- Cs$_2$LiRhCl$_6$ [P-3m1]: r2SCAN+D3(BJ)+SOC (remark: doubtful) mean electron effective mass 1.99 electron masses
- BaPbLu$_4$O$_8$ [Amm2]: r2SCAN+rVV10 mean electron effective mass 0.71 electron masses
- ZnInAsSe [R3m]: r²SCAN mean electron effective mass 0.06 electron masses
- Ga$_4$AlP$_2$Sb$_3$ [Cm]: HSE mean electron effective mass 0.22 electron masses